| compound | system | theory | remark | result |
|---|---|---|---|---|
| aqueous cleavage of the Si-Si bond of SiH3-SiH3 (a cluster model of silicon) by HF with acetic acid | 1 M pre-complexed etchant, +3 explicit H2O, direct reaction, no adduct formed | PBE0-D3(BJ)/SMD//B3LYP-D4 | this method missed its lab check; the change with temperature is unreliable | log10(k_Eyring/s⁻¹) per bond at 80 °C with 1 mol/L pre-associated etchant -4.6 |
| the gas-phase ligand exchange HfF4 + AlCl3 → HfClF3 + AlCl2F | - | r2SCAN-D4//ωB97X-D3(BJ) | not checked against measurements | enthalpy change from reactants to products at 298 K -2.4 kJ/mol |
| SiI3OC(CH3)(CHC(CH3)(O)) on the Co/Si-terminated CoSi(100) surface | - | detailed balance with unit sticking on optB88-vdW//rev-vdW-DF2 | the same calculation in rev-vdW-DF2 missed its lab check on binding energies; a lower, chelated state may have been missed | log10 k_des (s⁻¹) at 200 °C -9.8; log10 k_des (s⁻¹) at 300 °C -4.6; log10 k_des (s⁻¹) at 400 °C -0.9 |
| the aqueous oxidation of the In-P bond of InCl2(H2O)-PH2 (a cluster model of InP) by H2O2 | 3 further explicit waters, etchant at 1 mol/L, multistep oxidation | r2SCAN-D4/SMD//B3LYP-D4 | this method missed its lab check; the change with temperature is unreliable; the metal has fewer neighbors than in many solids, so may react far more easily than its film; the metal may hold too few waters; ωB97M-V's barriers on metals are below measured ones | log10(k_Eyring/s⁻¹) per bond at 80 °C with 1 mol/L etchant 0.9 |
| an adlayer of atomic F on Al/Ni-terminated NiAl(110) | 0.94 nm² cell | r2SCAN+rVV10//rev-vdW-DF2 | not checked against measurements | integral formation energy per adsorbate at 1.1 nm⁻², referred to gaseous F2 -3.81 eV |
| a-Al2O3 with an OH site density of 7.2 sites/nm² | reaction O-H* + Ru(tmm)(CO)3 → O-Ru(CO)3(tmm·H)* (Ru(tmm)(CO)3 = tricarbonyl(trimethylenemethane)ruthenium) at a full inhibitor layer of aniline (bound by aniline + OH* → C6H6N* + H2O; 4.5 per nm²), less one molecule per cell,, surface cell area 1.11 nm² | r2SCAN+rVV10 | not checked against measurements; a surface atom is drawn up, over an unknown barrier; from a constrained structure, not a true saddle; one patch of a glass that a learned potential made; the slab has a lower form | ΔE‡ relative to the separated reactants 3.26 eV; activation barrier relative to the adsorbed state 3.78 eV; transition-state destabilization by the inhibitor (positive if raised), inhibited minus uninhibited surface at their respective best sites 2.79 eV |
| reaction Al(dmap)* → Al* + dmap* on Cu(111) | dmap: 1-dimethylamino-2-propoxide | rev-vdW-DF2 | the saddle has no imaginary mode on a rigid slab; DFT didn't follow the whole path | Al-O bond length in the transition state (breaking bond) 2.83 angstrom; q_Bader(ads) at the TS 0.15 e; ZPE correction to Ea,fwd -0.06 eV |
| freestanding (110)-oriented Hf0.5Zr0.5O2 thin film 8 cation layers thick, cut from the ferroelectric orthorhombic Pca2_1 phase | 3 NH3 adsorbed for every 37 Å² of each face, alternately stacked Hf and Zr planes, polar direction parallel to c | r2SCAN on r2SCAN+rVV10 geometries | not checked against measurements; some molecules are loosely bound and turn easily; sensitive to the arrangement of H | vacuum-level difference ΔE_vac between the two sides (absolute value) 0.01 eV |
| bare TiN(100) | surface Ti atom (bonded to 5 N, and to Cl of the adsorbate; 0.1 Å below the adsorbate-free surface's top heavy atom; one of 3 alike) beside reacted Si(nPr)Cl3 (split into C3H7Cl2Si (on Ti) and Cl (on Ti)), coverage 0.86 per nm² | PBEsol ΔSCF on r2SCAN+rVV10 geometries | its lab check passed, but had no case like this; other products may be lower | binding energy offset of the titanium 2p3/2 photoemission peak from the substrate's own peak 0.19 eV |
| the aqueous cleavage of the Si-H bond of Si(OSiH3)3-H (a cluster model of silicon's native oxide) by HF with acetic acid | 3 further explicit waters, etchant at 1 mol/L, its parts already together, associative path | r2SCAN-D4/SMD//B3LYP-D4 | this method missed its lab check | G_rel of the reactant complex (RC) at 25 °C, with the infinitely separated reactants set to zero 31.4 kJ/mol; free energy of the Si–F bond-forming transition state TS1 relative to the isolated reactants at 25 °C 55.3 kJ/mol; G_rel of the intermediate (adduct, 25 °C, separated reactants as reference) 42.0 kJ/mol; Gibbs energy change from the separated reactants to transition state 2 (Si–H bond scission accompanied by hydrogen transfer) at 25 °C 63.7 kJ/mol; Gibbs energy ΔG of the post-reactive complex relative to the reactants at infinite separation (25 °C) -70.7 kJ/mol |
| a-InGaZnO (In:Ga:Zn = 3:1:1) | O atom (bonded to 3 In and 1 Zn; 3.06 Å from the defect) at an O vacancy holding one H (charge -1; as H on metal; the missing O was bonded to 3 In and 1 Ga; nearest metals Ga at 1.7 Å, In at 2.4 Å, In at 2.6 Å, In at 2.9 Å and In at 3.4 Å) | LAK on r2SCAN geometries | such values missed their lab check; a learned potential made the glass; it may ionize in a larger cell; metals trap two of the electrons, and in HSE06 such forms are almost never as stable as charge +1; includes a lasting rearrangement of the glass | ¹⁷O quadrupole coupling constant (C_Q) -2.20 MHz |
| gaseous HfCl3 | name: hafnium trichloride | ωB97X-D3(BJ) | - | harmonic normal-mode frequency no. 1 of 6 counted from the lowest 51 cm-1; harmonic normal-mode frequency no. 2 of 6 counted from the lowest 86 cm-1; harmonic normal-mode frequency no. 3 of 6 counted from the lowest 87 cm-1; harmonic normal-mode frequency no. 4 of 6 counted from the lowest 375 cm-1; harmonic normal-mode frequency no. 5 of 6 counted from the lowest 396 cm-1; harmonic normal-mode frequency no. 6 of 6 counted from the lowest 396 cm-1 |